Simulation summary

Task: estimate the PBEsol (partly with r²SCAN force constants) + T-matrix and Boltzmann transport result for Sn on the P site (SnP) in cubic AlP (charge state -1, free-carrier scattering neglected) (remark: the same calculation in r2SCAN missed its lab check on dopants that give free carriers; the defect's scattering is probably a little low).
Answer: n_defect for a 10% reduction in κ_L at 300 K 2.1e+18 per cm³ and n_defect for a 50% reduction in κ_L at 300 K 6.7e+19 per cm³

Q: What does PBEsol (partly with r²SCAN force constants) + T-matrix and Boltzmann transport give for a vacancy on In's site in bixbyite In2O3 [Ia-3] (C2-symmetric In site, charge -3, no free-carrier scattering) (remark: the same calculation in r2SCAN missed its lab check on dopants that give free carriers; the defect's scattering is probably a little low; the change in the bonds probably reaches beyond the atoms calculated; a lower structure may have been missed; this charge state may not be the stable one)?
A: The n_defect for a 10% reduction in κ_L at 300 K is 2.8e+19 per cm³ and the n_defect for a 50% reduction in κ_L at 300 K is 4.5e+20 per cm³.

Q: What does r²SCAN + T-matrix and Boltzmann transport give for an O interstitial (O_i) in GaN (charge state 0, orientational average) (remark: this method missed its lab check; rough, as an atom is too loosely held to be harmonic)?
A: The n_defect for a 10% reduction in κ_L at 300 K is 3.7e+18 per cm³ and the n_defect for a 50% reduction in κ_L at 300 K is 6e+19 per cm³.

Task: estimate the r²SCAN + T-matrix and Boltzmann transport result for Ni on the C site (NiC) in 4H-SiC [P6_3mc, No. 186] (4H polytype, C k site, charge state +2, off-site Ni resembling an interstitial-vacancy pair, free-carrier scattering neglected, directionally averaged) (remark: this method missed its lab check on dopants that give free carriers; the defect's scattering is probably a little low).
Answer: n_defect for a 10% reduction in κ_L at 300 K 1.8e+18 per cm³ and n_defect for a 50% reduction in κ_L at 300 K 3e+19 per cm³